Q: What does ωB97M-V/SMD//B3LYP-D4 give for the aqueous cleavage of the Ge-Si bond of GeH2F-SiH3 (a cluster model of SiGe) by HF (3 further explicit waters, etchant at 1 mol/L, direct path with no adduct) (remark: this method missed its lab check)?
A: The electronic energy of the reactant complex relative to the isolated reactants is -26.1 kJ mol⁻¹, the E_rel(TS) vs. separated reactants, Ge-F forming, Ge-Si breaking, 3 H transferred is 120.2 kJ mol⁻¹ and the electronic energy change from the isolated reactants to the product complex is -53.9 kJ mol⁻¹.

Task: estimate the r2SCAN+rVV10 result for the etch step *Al + *OH + HF(g) → *Al-F + H2O(g) (HF turning OH into H2O) on alpha-Al2O3(1-102) bearing 4.1 terminal OH/nm² and 4.1 bridging OH/nm² (A_cell = 1.22 nm²) (remark: not checked against measurements; a better way to the gas may need less; no saddle was found).
Answer: overall reaction barrier, taken as the greatest climb from any state to a later one on the energy profile including desorption 1.85 eV

Task: estimate the PBEsol result for W diffusion along the bcc Mo Σ3[1-10](111) STGB (remark: the same calculation in r2SCAN missed its lab check).
Answer: segregation energy from the Mo lattice interior, most stable bulk site as reference (negative = stable segregation) 0.00 eV

Task: estimate the r2SCAN+rVV10//rev-vdW-DF2 result for Ru(dmpd)2 adsorbed on Ru(10-15) precovered with 11.8 H per nm² (1.69 nm² cell, dmpd: 2,4-dimethylpentadienyl) (remark: the same calculation in rev-vdW-DF2 missed its lab check on clean surfaces; an adsorbed state may be short-lived).
Answer: adsorption energy ΔE_ads (exothermic negative) -2.88 eV

Q: What does r2SCAN+rVV10 give for the etch step COF2(g) → COF (on 1 N) + F (on 1 Si) (COF2 breaking its C-F bond) on bare β-Si3N4(10-10) slab (A_cell = 1.32 nm²) (remark: not checked against measurements)?
A: The E_ads = E(surface + reactant) − E(surface) − E(reactant) is -1.02 eV and the reaction energy from separated reactants to product is -2.04 eV.

Q: What does PBEsol (partly with r2SCAN force constants) + T-matrix and Boltzmann transport give for Pb on Ga's site in wurtzite GaN in P63mc (charge -1, no free-carrier scattering, 1e20 defects/cm³) (remark: the same calculation in r2SCAN missed its lab check on dopants that give free carriers; the defect's scattering is probably a little low)?
A: The average phonon-defect scattering rate at 1 THz is 0.73 ns⁻¹, the average phonon-defect scattering rate at 1.5 THz is 13 ns⁻¹, the average phonon-defect scattering rate at 2 THz is 430 ns⁻¹, the average phonon-defect scattering rate at 3 THz is 48 ns⁻¹, the average phonon-defect scattering rate at 4 THz is 63 ns⁻¹ and the average phonon-defect scattering rate at 6 THz is 73 ns⁻¹.

Task: estimate the DD-RSH-CAM result for a Ni-on-Dy substitution in C-type Dy<sub>2</sub>O<sub>3</sub> (lattice site of multiplicity 8 and Wyckoff letter a, bonded to 6 O, bond lengths averaging 2.28 Å) (remark: less sure for a partly filled d or f shell; the host's gap may be too wide; this method missed its lab check).
Answer: (+1/0) charge transition level above the VBM 1.50 eV, (+1/0) charge transition level below the CBM 5.23 eV, (0/-1) charge transition level above the VBM 2.11 eV and (0/-1) charge transition level below the CBM 4.62 eV

Q: What does PW6B95-D3(BJ)//ωB97X-D3(BJ) give for an intermediate local minimum on the potential energy surface of the gas-phase protolysis IrClF5 + HCl → IrCl2F4 + HF (quartet, whose only reacting bonds are the old Ir-F and the new H-F) (remark: not checked against measurements; strong spin-orbit coupling is left out)?
A: The enthalpy change from the free reactants at 298 K is 25.7 kJ mol⁻¹.

Q: What does HSE06 give for the C-La pair (C_O–La_Hf) in monoclinic HfO2 (charge +2, spin 1/2, on the O site with 3 Hf at a mean 2.08 Å, about C1 symmetry, nucleus: O with 1 C at 1.40 Å and 3 Hf at 2.22 to 2.39 Å, 1.4 Å from the atom with the most spin)?
A: The a_iso(¹⁷O) is -17.7 MHz, the ¹⁷O anisotropic hfi parameter (A∥ − a)/2 is -18.7 MHz, the ¹⁷O quadrupolar coupling constant CQ is -6.79 MHz, the asymmetry parameter of the electric-field-gradient (EFG) tensor is 0.43, the Voronoi atomic spin population ρ is 0.104 electrons and the PAW-sphere s spin population of the atom is 0.002 electrons.

Task: estimate the LDA result for the 8-formula-unit BaZrO3 perovskite supercell with 1 Si substituted for Zr (fully relaxed, space group P1) (remark: not checked against measurements).
Answer: calculated bandgap 3.18 eV

Task: estimate the r2SCAN with HSE06 band edges result for a Mn interstitial (Mn_i) in cubic BAs (remark: a lower state may be missing; such peaks were too low in GaN).
Answer: emission peak energy for radiative electron capture in charge state +1 0.93 eV

Task: estimate the RPBE on rescaled r2SCAN geometries result for a free-standing wire, 0.87 nm across and running along [0001], of TaSi2 in P6222, hexagonal (27 atoms per unit cell, composition Ta9Si18) (remark: partly reconstructed from the ideal cut).
Answer: largest atomic moment, m_max 0.18 Bohr magnetons, lowest site magnetic moment (largest moment taken as positive) -0.01 Bohr magnetons and net magnetic moment per 27-atom cell (sum of atomic moments) 0.40 Bohr magnetons

Task: estimate the TASK result for a Si-site vacancy close to the interface of a HfO2/SiO2 bilayer on Si(001) (Si region, 1.7 Å from its upper (001) boundary with SiO2 (interface no. 1), 4 Si in the site's first coordination shell) (remark: one site in one model; includes a wider rearrangement of the stack; the same calculation in HSE06 missed its lab check).
Answer: trap energy ET − EV for the 0/-1 transition, referenced to the Si valence band 0.47 eV

Task: estimate the r2SCAN+rVV10 result for InP(110) + 1.4 Br/nm² (adsorbed on the bare surface) (1.47 nm² slab cell).
Answer: broken backbonds per supercell 0

Task: estimate the r2SCAN+rVV10 result for the etch step (*Ge)SiH2(OH) + HF(g) → *GeH + SiH2F(OH)(g) (HF breaking the last Si-Ge back bond) on Ge(111) with a monolayer of H (one on each outermost Ge atom) (A_cell = 1.25 nm²).
Answer: transition-state shift in the cell's outward dipole moment, referenced to the surface before the step -0.06 e Å, Hirshfeld charge of the reacting Ge in the TS 0.00 e, Hirshfeld charge of the reacting Si in the TS 0.36 e, Hirshfeld charge of the reacting F in the TS -0.14 e, Hirshfeld charge of the reacting H in the TS 0.05 e and post-reaction outward dipole of the simulation cell minus that of the pre-reaction surface (any gas-phase product excluded) 0.11 e Å

Q: What does RPBE at r2SCAN's lattice give for the B-Y pair (B_Al–Y_Al) in AlN (charge -1, Cs symmetry, local vibrational mode: the 2nd highest of 3, mostly of atoms other than the defect's B, in a phonon gap) (remark: its lab check passed, but had no case like this)?
A: The harmonic vibrational wavenumber is 602 cm-1.